Q: What does rev-vdW-DF2 give for YInSe₃ [P3m1] (remark: without LO-TO splitting)?
A: The top optical phonon is 236 cm-1.